Simulation summary

r²SCAN run on (001) pyrite-type SiN₂ surface, thickness t = 11.1 Å finished: VBM depth below vacuum = 6.11 eV
HSE06 run on yttrium scandium indium nitride (YScIn₂N₄) [P4mm], (110) facet, thickness t = 7.0 Å finished: VBM depth below vacuum = 4.25 eV
BLYP run on lanthanum oxide (LaO₂) [Immm], (010) facet, thickness t = 13.2 Å finished: VBM depth below vacuum = 4.39 eV
r²SCAN run on (11-20) potassium hexafluorophosphate surface [R-3], thickness t = 14.6 Å finished: VBM depth below vacuum = 9.69 eV
SCAN+rVV10 run on Mg₂SeI₂ [P-3m1], freestanding sheet, 3-layer finished: VBM depth below vacuum = 6.41 eV
HSE12 run on (11-20) dipotassium ditelluride surface [P6₃/mmc], thickness t = 5.6 Å finished: VBM depth below vacuum = 3.95 eV
r²SCAN run on tin zinc oxide (Sn₂ZnO₃) [Pmmn], freestanding sheet, 1L finished: VBM depth below vacuum = 5.54 eV
HSE06 run on thallium manganese tin chloride (Tl₂MnSnCl₆) [R-3], (11-20) facet, thickness t = 3.7 Å (remark: not the ground state) finished: VBM depth below vacuum = 6.21 eV
HSE03+SOC run on tin platinum sulfide (SnPt₃S₈), neutral Sn-on-Pt antisite (site 1 of 2) in a sheet, supercell of 36 atoms finished: VBM depth below vacuum = 6.75 eV
HSE12 run on (110) zinc dibromide surface [I-42d], thickness t = 10.2 Å finished: VBM depth below vacuum = 8.19 eV
r2SCAN+rVV10 run on Hf2SnSe6, Pb substituting for Sn in a sheet, 1 in 4 finished: VBM depth below vacuum = 6.18 eV
HSE06 run on (010) YCuSTe surface [P2₁/c], thickness t = 3.7 Å finished: VBM depth below vacuum = 4.92 eV